Calculated properties

HSE06 predicts that a neutral vacancy on the Mo sublattice in Ti5MoCu2 [I4/mmm] (vs. pure elements, 32 atoms/cell) (remark: doubtful: it includes the strain energy of another functional's geometry) has a defect formation enthalpy ΔHf of 2.80 eV.

PET-OMAD-S (machine-learned potential) predicts that neutral antisite Ga on the Al sublattice (13-fold site) in RuGa2Al6 [P31m] (vs. pure elements, 27 atoms/cell) has a defect formation enthalpy ΔHf of 0.06 eV.

r2SCAN predicts that neutral antisite As on the Ga sublattice (site 1 of 3) in In3Ga3As2Sb4 [P3m1] (vs. pure elements, 36 atoms/cell) has a defect formation enthalpy ΔHf of 1.63 eV.

SG4 predicts that neutral antisite Mg on the Ca sublattice in Ca4Mg [I4/m] (supercell size: 25 atoms, chemical potential limit: Ca-rich) (remark: doubtful: it includes the strain energy of another functional's geometry) has a defect formation enthalpy ΔHf of 0.29 eV.

PET-OMat-S (machine-learned potential) predicts that a neutral Fe vacancy in Fe2Ni7 [P-31m] (27-atom cell, Ni-rich) has a defect formation enthalpy ΔHf of 1.25 eV.

HSE06 gives a neutral Zn vacancy (3-fold site) in Sr3Pt4Zn4 [Immm] (33-atom cell, from the pure elements) (remark: doubtful: it includes the strain energy of another functional's geometry) a defect formation enthalpy ΔHf of 1.30 eV.

HSE06 gives a neutral vacancy on the Tl sublattice in TlSnCl3 [R-3] (vs. pure elements, 30 atoms/cell) (remark: doubtful: it includes the strain energy of another functional's geometry) a defect formation enthalpy ΔHf of 2.02 eV.

HSE06 predicts that neutral antisite Tl on the Os sublattice in OsTlO3 [R-3] (vs. pure elements, 40 atoms/cell) (remark: doubtful: it includes the strain energy of another functional's geometry) has a defect formation enthalpy ΔHf of -3.19 eV.

rMS-RPBEl predicts that neutral antisite Se on the S sublattice in Sc4PSe2S [P2/m] (vs. pure elements, 32 atoms/cell) (remark: doubtful: it includes the strain energy of another functional's geometry) has a defect formation enthalpy ΔHf of 0.64 eV.

PBEsol gives a neutral vacancy on the Th sublattice in ThTa2O7 [P-1] (vs. pure elements, 40 atoms/cell) (remark: doubtful: it relaxed to a cell whose proportions differ from the given one's by over 8%) a defect formation enthalpy ΔHf of 17.25 eV.

PET-OMat-S+D3(BJ) (machine-learned potential) gives a neutral S self-interstitial in TiSn3S6Se2 [P-3m1] (vs. pure elements, 36 atoms/cell) a defect formation enthalpy ΔHf of 1.23 eV.

MACE-MPA-0 (machine-learned potential) predicts that neutral antisite Ge on the Co sublattice (14-fold site) in FeCo5Ge3 [P63/mcm] (vs. pure elements, 36 atoms/cell) (remark: doubtful: the cells may differ in a second way, such as a distortion that only some of them made, so their differences needn't come from the stated change) has a defect formation enthalpy ΔHf of -0.23 eV.

r2SCAN+SOC gives neutral interstitial H in Nb5Ge2Sb [I4/mcm] (vs. pure elements, 32 atoms/cell) (remark: doubtful: it includes the strain energy of another functional's geometry) a defect formation enthalpy ΔHf of -0.45 eV.

PBEsol predicts that a neutral vacancy on the S sublattice (5-fold site) in La6YS8 [I4/mmm] (vs. pure elements, 30 atoms/cell) has a defect formation enthalpy ΔHf of 4.84 eV.

HSE06 predicts that a neutral vacancy on the Zr sublattice (site 2 of 3) in Zr3TiAs4 [P3m1] (vs. pure elements, 32 atoms/cell) (remark: doubtful: it includes the strain energy of another functional's geometry) has a defect formation enthalpy ΔHf of 3.16 eV.

HSE06 predicts that a neutral vacancy on the Zn sublattice in Nb3Zn [Pm-3n] (supercell size: 32 atoms, chemical potential limit: Nb-rich) (remark: doubtful: it includes the strain energy of another functional's geometry) has a defect formation enthalpy ΔHf of 3.34 eV.

HSE06 gives neutral antisite Ti on the Sb sublattice (next to 10 Ti) in Ti10ZnSb5 [C2] (vs. pure elements, 32 atoms/cell) (remark: doubtful: it includes the strain energy of another functional's geometry) a defect formation enthalpy ΔHf of 2.15 eV.

r2SCAN gives a neutral vacancy on the Se sublattice in Hf4AlC2Se [P-6m2] (vs. pure elements, 32 atoms/cell) a defect formation enthalpy ΔHf of 3.68 eV.

r2SCAN predicts that a neutral vacancy on the Cu sublattice (next to 4 Cu and 8 Ti) in Ti3AgCu4 [Pmm2] (vs. pure elements, 32 atoms/cell) has a defect formation enthalpy ΔHf of 1.52 eV.

SOGGA11 predicts that neutral interstitial He in PdRhSe3 [R-3] (vs. pure elements, 30 atoms/cell) (remark: doubtful: it includes the strain energy of another functional's geometry) has a defect formation enthalpy ΔHf of 1.21 eV.

LDA gives a neutral Cr-on-Al antisite in Cr6AlP [Pm-3] (32-atom cell, from the pure elements) (remark: doubtful: it includes the strain energy of another functional's geometry) a defect formation enthalpy ΔHf of 1.29 eV.

PBEsol predicts that a neutral vacancy on the Nb sublattice (next to 12 Co, 1 Mo and 3 Nb) in Nb3MoCo8 [P3m1] (vs. pure elements, 36 atoms/cell) has a defect formation enthalpy ΔHf of 2.91 eV.

PBEsol predicts that a neutral vacancy on the Sn sublattice in AuInSn [P63mc] (vs. pure elements, 24 atoms/cell) has a defect formation enthalpy ΔHf of 1.01 eV.

PBEsol gives a neutral S interstitial in KTaS5 [P21/c] (56-atom cell, from the pure elements) a defect formation enthalpy ΔHf of 0.55 eV.